Crystal  Symmetry  Case  Method  Remark  Formation energy [eV/atom]  observed
SnAt2  P6_3mc, no. 186  nanosheet, 1-layer slab  rVV10  -  -0.48  -
BaSO4  Pnma  -  DFT-LDA  doubtful: it includes the strain energy of another functional's geometry  -2.64  formation enthalpy -1465 kJ/mol, or -2.531 eV/atom (barite, 298 K)
Ni3Cu3Al2  P3m1, no. 156  -  PET-OMat-S (machine-learned potential)  -  -0.05  -
BaSr2CaS4  Cmmm, no. 65  -  WC  -  -2.34  -
NaGaTe2  I-42d, no. 122  -  DFT (PBEsol)  -  -0.54  -
TaRhNi4  F-43m  -  optB88-vdW  -  -0.30  -
KHoS2  R-3m, no. 166  -  PET-OMat-S (machine-learned potential)  not the ground state  -1.90  -
Ca2Pt2Sn  Immm, no. 71  -  N12  doubtful: it includes the strain energy of another functional's geometry  -0.80  -
Zr5NiPt2  P-4m2  -  DFT (PBEsol)  -  -0.56  -
Ru4Pd4SbAs3  P-43m, no. 215  -  r2SCAN meta-GGA  -  -0.18  -
AuAlTe2  I-42d, no. 122  -  DFT (PBEsol)  -  -0.23  -
Y3Cu4Zn2  C2/m, no. 12  -  DFT (PBEsol)  -  -0.29  -
TaRh3  R-3m  -  PET-MAD-S 1.6 (machine-learned potential)  -  -0.65  -
Y2Pd2Au  P4/mbm, no. 127  -  DFT-LDA  doubtful: it includes the strain energy of another functional's geometry  -0.87  -
Zr2ZnIn  Pmmm, no. 47  -  PET-OMAD-S (machine-learned potential)  -  -0.32  -
MgTaIr2  P4/mmm  -  DFT-LDA  doubtful: it includes the strain energy of another functional's geometry  -0.55  -
Ta2MoS5Se  Cm, no. 8  -  HSE06+D3(BJ)  doubtful: it includes the strain energy of another functional's geometry  -1.12  -
HfCoSi2  Cmcm, no. 63  -  HSE06 hybrid DFT  doubtful: it includes the strain energy of another functional's geometry  -0.56  -
AgCu2AsS4  Pmn2_1, no. 31  -  r2SCAN meta-GGA  -  -0.25  -
Nb2Ti3C5  C2/m, no. 12  -  r2SCAN meta-GGA  -  -0.94  -
LaAg4  Cmcm, no. 63  -  SOGGA  -  -0.07  -
Rb2PdBr3I  Amm2, no. 38  -  r2SCAN meta-GGA  -  -1.42  -
RbSbF3Br  P-1, no. 2  -  DFT (PBEsol)  -  -2.22  -
TaNi2AlGe2  I4mm, no. 107  -  DFT (PBEsol)  -  -0.24  -